Calculated properties

Task: estimate the r2SCAN result for trigonal Zn₃SeTe₂ in P3m1.
Answer: a-axis lattice constant 4.214 Å and unit-cell edge length c 20.76 Å

Q: What does PBE give for Hg on the In site in monoclinic H₂InCrO₄ in Pm (1-in-4 replacement)?
A: The a-axis lattice constant is 4.545 Å, the length of lattice vector b is 3.152 Å, the unit-cell edge length c is 5.187 Å, the mean dopant-site bond length (CN = 6) is 2.349 Å and the ΔV_atom/V_atom is 1.391 %.

Task: estimate the PBE result for a (101̄0) slab of Hf (thickness: approx. 11 Å).
Answer: a-axis lattice constant 3.201 Å, length of lattice vector b 5.054 Å, average nearest-neighbor distance 3.102 Å and z_max − z_min of the atomic positions 9.077 Å

Q: What does PBE give for orthorhombic RuMoN₂ in Pnnm?
A: The a-axis lattice constant is 4.925 Å, the length of lattice vector b is 5.626 Å, the unit-cell edge length c is 2.865 Å, the theoretical density is 9.414 g cm⁻³, the average nearest-neighbor distance is 2.154 Å and the minimum interatomic distance is 2.153 Å.